DFT results

Al<sub>4</sub>NPAs<sub>2</sub> (Cm) / DFT (PBEsol) / computed electronic band gap: 0.00 eV
WS2, sheet / DFT (PBEsol) / conduction band minimum below the vacuum level: 3.79 eV
MnSe (R-3m), biaxial ε<sub>∥</sub> = +1%, (0001) plane / vdW-DF (remark: doubtful: it includes the strain energy of another functional's geometry) / strain energy: -5.220 meV per atom
CsTe2O6 (Fd-3m) / r2SCAN meta-GGA / ΔH<sub>f</sub>: -1.28 eV atom⁻¹
SnSSe, two-dimensional structure, uniaxial ε = +2.4% along the shortest lattice translation / PBEsol+SOC (remark: doubtful) / ionisation energy: 6.35 eV
GeZnO<sub>2</sub> (P3m1) / DFT (PBEsol) / volume: 14.3 Å³/atom
Ca2F3Cl (R3m) / r2SCAN meta-GGA / hole effective mass m<sub>h</sub>* harmonically averaged over directions: 1.949 m₀
InSb / PBEsol+SOC / computed electronic band gap: 0.00 eV [measured: band gap 0.17 eV (zincblende, 300 K)]